PBEsol gives TiNbC2 (space group P4/mmm, #123) a density of states within about 0.2 eV of the Fermi energy of 0.317 states/eV per atom, a Fermi velocity averaged over the Fermi surface of 6.275 10⁵ m/s, a Hill-averaged shear modulus G_H of 220.0 GPa, an aggregate Young's modulus Y (VRH) of 529.0 GPa, an elastic modulus C11 of 575.3 GPa and an elastic modulus C12 of 196.4 GPa.